First-principles data

transition-state theory on rev-vdW-DF2//r2SCAN+rVV10 predicts that triisobutylaluminium adsorbed on a full inhibitor layer of (dimethylamino)trimethylsilane (bound by SiMe3(NMe2) + H* → SiC3H9* + C2H7N; 2.8 per nm²), less one molecule per cell, on amorphous SiO2 with 4.1 OH per nm² (1.45 nm² cell, gas at 10 Pa) (remark: not checked against measurements; one patch of a glass that a learned potential made; the slab has a lower form; with estimated vibrations) has a log10 θ_eq of the intact molecule at 250 °C, neglecting reactions of -8.5.
transition-state theory on rev-vdW-DF2//r2SCAN+rVV10 predicts that trihydrido(trimethylamine)aluminium adsorbed on pristine (100) surface of TiN (1.16 nm² supercell, gas pressure 10 Pa) (remark: not checked against measurements; its electronic state is in doubt) has a log10 θ_eq of the intact molecule at 250 °C, neglecting reactions of 0.0.
transition-state theory on rev-vdW-DF2//r2SCAN+rVV10 gives tris(cyclopentadienyl)lanthanum adsorbed on a full inhibitor layer of (dimethylamino)trimethylsilane (bound by SiMe3(NMe2) + H* → SiC3H9* + C2H7N; 2.5 per nm²), less one molecule per cell, on OH-terminated amorphous HfO₂ (6.7 OH nm⁻²) (1.19 nm² supercell, gas pressure 10 Pa) (remark: not checked against measurements; one patch of a glass that a learned potential made; with estimated vibrations) a log10 θ_eq of the intact molecule at 250 °C, neglecting reactions of -5.1.
transition-state theory on r2SCAN+rVV10 predicts that (1-ethyl-1,4-cyclohexadiene)(ethylbenzene)ruthenium adsorbed on a full inhibitor layer of acetic acid (bound by AcOH → C2H3O2* + ½ H2; 6.7 per nm²) on bare Cu(111) (1.48 nm² cell, gas at 10 Pa) (remark: not checked against measurements; with estimated vibrations) has a log10 θ_eq of the intact molecule at 250 °C, neglecting reactions of -10.2.
transition-state theory on rev-vdW-DF2//r2SCAN+rVV10 gives HfCl4 adsorbed on a full inhibitor layer of (dimethylamino)dimethyl(3,3,3-trifluoropropyl)silane (bound by SiMe2(C2H4CF3)(NMe2) → SiC7H15NF3* + ½ H2; 1.9 per nm²), less one molecule per cell, on bare Ru(0001) (1.57 nm² cell, gas at 10 Pa) (remark: not checked against measurements; with estimated vibrations) a log10 θ_eq of the intact molecule at 250 °C, neglecting reactions of 0.0.
transition-state theory on r2SCAN+rVV10 predicts that isopropoxodimethylaluminium adsorbed on a full inhibitor layer of aniline (bound by aniline → C6H6N* + ½ H2; 2.7 per nm²), less one molecule per cell, on clean tungsten (110) surface (1.48 nm² supercell, gas pressure 10 Pa) (remark: not checked against measurements; with estimated vibrations) has a log10 θ_eq of the intact molecule at 250 °C, neglecting reactions of 0.0.